one Ar atom on free-standing graphene with a four-atom hole (one C and its three neighbours) by rev-vdW-DF2 on r2SCAN+rVV10 geometries (remark: r2SCAN+rVV10 missed its lab check on the few such cases measured; assumes that the spin changes freely; partly strain, at r2SCAN+rVV10's lattice constant) => barrier to pass through the sheet from its physisorption well 5.17 eV